r2SCAN+rVV10 gives rock-salt LiI(100) on top of pyrite-type RuSe₂(100) an interfacial work of separation of 0.767 J m-2, a shortest nearest-neighbor distance across the interface of 2.54 Å and an interface dipole potential of -1.22 eV. r2SCAN+rVV10 predicts that F-43m ZnS(110) on I4/m Ga2Te5(121) has an interfacial work of separation of 0.447 J m-2, a shortest nearest-neighbor distance across the interface of 2.34 Å and an interface dipole potential of 0.167 eV. r2SCAN+rVV10 predicts that tetragonal NiF₂(101) on top of orthorhombic As₂SO₆(001) has an interfacial work of separation of 0.582 J m-2, a shortest nearest-neighbor distance across the interface of 2.09 Å and an interface dipole potential of 0.844 eV. r2SCAN+rVV10 predicts that P6/mmm LaZn5(10-10) on P-3m1 MgBr2(0001) (remark: this method failed a lab check: work of separation) has an interfacial work of separation of 0.256 J m-2.